Computed values

With PET-MAD-S 1.6 (machine-learned potential), we obtain for lead metastannate (PbSnO<sub>3</sub>) [Amm2] (+0.75% (010) biaxial strain) an E<sub>strained</sub> − E<sub>unstrained</sub> of 1.279 meV per atom and a ⟨σ<sub>∥</sub>⟩ (tension positive) of 1.900 GPa.